Crystal	Symmetry	Theory	Remark	Result
Ni<sub>3</sub>Zr on HfO<sub>2</sub>	-	r²SCAN with HSE06 band edges	a learned potential made the glass; doubtful	hole barrier 3.94 eV
tetragonal Ba<sub>4</sub>Sb<sub>2</sub>O(001) on top of tetragonal TeO<sub>2</sub>(100)	-	r²SCAN+rVV10	-	work of separation 1.42 J/m²; shortest distance across 2.53 Å; interface dipole -0.223 eV
TiMg<sub>4</sub>N<sub>4</sub>	Cmcm	DFT (r2SCAN)	-	net moment 0.0 μB/atom
Mo0.25W0.75Se2 on ZrS2	-	r²SCAN+rVV10	-	binding energy 15.7 meV/Å²; spacing 3.41 Å; interface dipole -0.119 eV